- Sb2WO6 (Aea2), ε_biax = +1.5% in the (010) plane: PBEsol unit-cell parameter a 5.394 Å, unit cell dimension b 16.50 Å, c-axis lattice parameter 5.502 Å, mass density 7.098 g cm⁻³, ⟨d_NN⟩ 1.936 Å, shortest center-to-vertex distance in the Sb coordination polyhedron 2.048 Å [experimental value: unstrained Sb2WO6 (tungstibite, P21212): density 6.9 g/cm³ (single crystal)]
- MnFe2Ni9 (Cmmm), +3% biaxial strain in the (100) plane: PBEsol unit-cell parameter a 4.858 Å, unit cell dimension b 15.28 Å, c-axis lattice parameter 3.602 Å, mass density 8.630 g cm⁻³, ⟨d_NN⟩ 2.423 Å, shortest center-to-vertex distance in the Ni coordination polyhedron 2.411 Å
- SnSiC2 (P63mc), -0.5% uniaxial deformation along [0001]: PBE unit-cell parameter a 3.344 Å, c-axis lattice parameter 10.99 Å, mass density 5.330 g cm⁻³, ⟨d_NN⟩ 1.963 Å, shortest center-to-vertex distance in the C coordination polyhedron 1.863 Å, longest C–X distance (X = first-shell neighbor) 2.208 Å
- Sn2Sb2Se5 (Cm): PBEsol unit-cell parameter a 13.00 Å, unit cell dimension b 5.810 Å, c-axis lattice parameter 9.200 Å, mass density 5.894 g cm⁻³, ⟨d_NN⟩ 2.778 Å, interaxial angle β in the conventional cell 134.7 °